| Compound | Symmetry | Method | net magnetization [μB per atom] |
|---|---|---|---|
| hexagonal Gd(HSO4)3 | P6_3, hexagonal | r²SCAN | 0.37 |
| tetragonal Mn2Fe2IrPtAl2 | P-4m2, tetragonal | r²SCAN | 0.01 |